Simulation summary

the study of a defect in DD-RSH-CAM (with r²SCAN+rVV10's lattice and size correction) gives H at an interstitial site (H(i)) in AsON (space group Pmn21) a formation energy of interstitial H⁺ at the valence-band top, from H2 gas, by DD-RSH-CAM of -2.05 eV.
the study of a defect in DD-RSH-CAM (with r²SCAN+rVV10's lattice and size correction) predicts that interstitial H in SbAs7O20 (space group P1) has a formation energy of interstitial H⁺ at the valence-band top, from H2 gas, by DD-RSH-CAM of -3.81 eV.
the study of a defect in DD-RSH-CAM (with r²SCAN+rVV10's lattice and size correction) gives H at an interstitial site (H(i)) in Ca2GaSbO6 (space group P21/c) a formation energy of interstitial H⁺ at the valence-band top, from H2 gas, by DD-RSH-CAM of -2.92 eV.
the study of a defect in DD-RSH-CAM (with r²SCAN+rVV10's lattice and size correction) gives H at an interstitial site (H(i)) in LiSbO3 (space group Pnna) a formation energy of interstitial H⁺ at the valence-band top, from H2 gas, by DD-RSH-CAM of -3.91 eV.
the study of a defect in DD-RSH-CAM (with r²SCAN+rVV10's lattice and size correction) gives H at an interstitial site (H(i)) in Mg2InSbO6 (space group R3) a formation energy of interstitial H⁺ at the valence-band top, from H2 gas, by DD-RSH-CAM of -3.20 eV.
the study of a defect in DD-RSH-CAM (with r²SCAN's lattice and size correction) predicts that H at an interstitial site (H(i)) in InGeO3 (space group P-31m) has a formation energy of interstitial H⁺ at the valence-band top, from H2 gas, by DD-RSH-CAM of -2.23 eV.
the study of a defect in DD-RSH-CAM (with r²SCAN's lattice and size correction) predicts that H at an interstitial site (H(i)) in Li2HgGeO4 (space group Pmn21) has a formation energy of interstitial H⁺ at the valence-band top, from H2 gas, by DD-RSH-CAM of -3.00 eV.
the study of a defect in DD-RSH-CAM (with r²SCAN's lattice and size correction) predicts that H at an interstitial site (H(i)) in AlSbO4 (space group P2/c) has a formation energy of interstitial H⁺ at the valence-band top, from H2 gas, by DD-RSH-CAM of -3.35 eV.